DFT results

formula & symmetry & system & experiment & theory & result \\
\hline
Mg$_5$CdS$_2$Se$_4$ & P1, triclinic & - & - & DFT-LDA & computed smallest direct gap 2.313 eV \\
Tl$_2$PbZn$_2$S$_4$ & C2/m, monoclinic & on the lattice of Cs2PbZn2S4 & - & mBJ & computed smallest direct gap 2.492 eV \\
magnesium gallium oxide & Pnma, orthorhombic & +3.38% shear strain between [100] and [010] & - & HSE06 hybrid DFT & computed smallest direct gap 4.922 eV \\
Hg2Cd4S3Se3 & P3m1 & +1.6% biaxial strain in the (0001) plane & - & GW (G0W0@r2SCAN) & computed smallest direct gap 0.742 eV \\
AgC$_5$N$_6$H$_3$ & P2$_1$/c, monoclinic & - & - & r2SCAN+rVV10+SOC & computed smallest direct gap 1.862 eV \\
NiAs-type BaO & P63/mmc & at 12 GPa & BaO (NaCl type, Fm-3m) at ambient pressure: smallest direct gap 3.98 eV (single crystal, 2 K, direct gap at X point) & TASK & computed smallest direct gap 3.691 eV \\
Cs$_2$CuIrCl$_6$ & Fm$\bar{3}$m, cubic & - & - & r2SCAN0 & computed smallest direct gap 3.120 eV \\
InGa$_3$Al$_3$As$_7$ & R3m, rhombohedral & -0.75% biaxial strain in the (0001) plane & - & HSE06 hybrid DFT & computed smallest direct gap 1.230 eV; hole mass (harmonic mean over directions) 0.254 m_e; energy relative to the unstrained cell 1.348 meV/atom; mean in-plane stress, positive in tension -1.231 GPa \\